First-principles data

crystal; case; method; remark; result
the reaction Ru(Me-amd)2(CO)2* → Ru(CH3NC(CH3)NCH2)(Me-amd)(CO)2* + H* on Ru(0001); Me-amd: N,N'-dimethylacetamidinate; rev-vdW-DF2; this method missed its lab check; "activation barrier from the adsorbed reactant 0.65 eV; energy of the transition state relative to the gas-phase reactant -2.99 eV"
reaction Mo(PhEt)2* → Mo(PhEt)* + PhEt* on Mo(110) precovered with 4.6 H per nm²; 1.75 nm² cell, PhEt: ethylbenzene; r²SCAN+rVV10//rev-vdW-DF2; "the same calculation in rev-vdW-DF2 missed its lab check on clean surfaces' barriers; the path may rise further; only an estimate, as no saddle converged"; activation barrier from the adsorbed reactant 1.06 eV